Computed values

C10H10O2 (P-1) by HSE06 => calculated band gap 3.11 eV
C8H20AlNO (P-1) by r²SCAN+rVV10 => electron mass (at 21° from [1−11]) 0.67 m_e, electron mass (at 20° from [10−1]) 1.5 m_e, electron mass (at 11° from [111]) 2.7 m_e
C₁₅H₁₆N₅O₃ (P1̄, No. 2) by r²SCAN+rVV10 => distance to the next valence band of its spin 0.16 eV
Ca₂MgNSb (P4/mmm, No. 123) by r2SCAN => bulk over shear modulus 1.20, longitudinal sound speed 6.10 km/s, transverse sound speed 3.83 km/s, mean sound speed 4.22 km/s, Debye temperature 458 K, minimum lattice thermal conductivity 1.0 W/(m K)